DFT results

With r²SCAN, we obtain for Sc2HfTaRu4 [P4/mmm] an electrical resistivity of a square nanowire 8 nm wide at room temperature (r2SCAN) of 22.4 μΩ·cm.
Calculations on NbVB2 [Amm2] with r²SCAN yield an electrical resistivity of a square nanowire 8 nm wide at room temperature (r2SCAN) of 24.9 μΩ·cm.
Calculations on Hf2Si3 [Pmmn] with r²SCAN yield an electrical resistivity of a square nanowire 8 nm wide at room temperature (r2SCAN) of 33.5 μΩ·cm.
Calculations on Heusler YMgZn2 with r²SCAN yield an electrical resistivity of a square nanowire 8 nm wide at room temperature (r2SCAN) of 22.7 μΩ·cm.
With r²SCAN, we obtain for zirconium nitride [P6_3/mmc] an electrical resistivity of a square nanowire 8 nm wide at room temperature (r2SCAN) of 13.0 μΩ·cm.
With r²SCAN, we obtain for TbNi2Al3 [P6/mmm] an electrical resistivity of a square nanowire 8 nm wide at room temperature (r2SCAN) of 22.8 μΩ·cm.
Calculations on ScHf3Be4Ge4 [P-3m1] with r²SCAN yield an electrical resistivity of a square nanowire 8 nm wide at room temperature (r2SCAN) of 37.4 μΩ·cm.
Calculations on Ni3AlTe2 [P63/mmc] with r²SCAN yield an electrical resistivity of a square nanowire 8 nm wide at room temperature (r2SCAN) of 25.6 μΩ·cm.
Calculations on Sc2Mg3N [P-3m1] with r²SCAN yield an electrical resistivity of a square nanowire 8 nm wide at room temperature (r2SCAN) of 32.3 μΩ·cm and a phonon-limited mass resistivity at room temperature of 63.4 μΩ cm g/cm³.
With r²SCAN, we obtain for cubic perovskite BaNbO3 an electrical resistivity of a square nanowire 8 nm wide at room temperature (r2SCAN) of 20.6 μΩ·cm.
With r²SCAN, we obtain for Mg2Ni9Ge7 [P-3m1] an electrical resistivity of a square nanowire 8 nm wide at room temperature (r2SCAN) of 16.3 μΩ·cm.
With r²SCAN, we obtain for AlB2-type hafnium diboride an electrical resistivity of a square nanowire 8 nm wide at room temperature (r2SCAN) of 27.5 μΩ·cm.
With r²SCAN, we obtain for ReRu3Si4 [Im-3m] an electrical resistivity of a square nanowire 8 nm wide at room temperature (r2SCAN) of 22.3 μΩ·cm.
With r²SCAN, we obtain for LuMgZn2 [Fm-3m] an electrical resistivity of a square nanowire 8 nm wide at room temperature (r2SCAN) of 19.3 μΩ·cm.
Calculations on Dy2NiCu3Si4 [P-4m2] with r²SCAN yield an electrical resistivity of a square nanowire 8 nm wide at room temperature (r2SCAN) of 23.1 μΩ·cm.
Calculations on Ca2Pt6B [Fm-3m] with r²SCAN yield an electrical resistivity of a square nanowire 8 nm wide at room temperature (r2SCAN) of 34.4 μΩ·cm.
Calculations on Mg2Ni9Ga8 [R-3m] with r²SCAN yield an electrical resistivity of a square nanowire 8 nm wide at room temperature (r2SCAN) of 9.3 μΩ·cm.
With r²SCAN, we obtain for Na3BaTa4O12 [Im-3] an electrical resistivity of a square nanowire 8 nm wide at room temperature (r2SCAN) of 55.9 μΩ·cm.
With r²SCAN, we obtain for ScPtAl [Cmcm] an electrical resistivity of a square nanowire 8 nm wide at room temperature (r2SCAN) of 39.1 μΩ·cm.
With r²SCAN, we obtain for Ti4ReOs3 [Im-3m] an electrical resistivity of a square nanowire 8 nm wide at room temperature (r2SCAN) of 23.9 μΩ·cm.
Calculations on zirconium silicon sulfide [P4/nmm] with r²SCAN yield an electrical resistivity of a square nanowire 8 nm wide at room temperature (r2SCAN) of 58.1 μΩ·cm.
With r²SCAN, we obtain for V2ReH [I-4m2] an electrical resistivity of a square nanowire 8 nm wide at room temperature (r2SCAN) of 25.3 μΩ·cm.
Calculations on In7HfO12 [R-3] with r²SCAN yield an electrical resistivity of a square nanowire 8 nm wide at room temperature (r2SCAN) of 79.1 μΩ·cm.
With r²SCAN, we obtain for NbBi [P4/nmm] an electrical resistivity of a square nanowire 8 nm wide at room temperature (r2SCAN) of 53.6 μΩ·cm.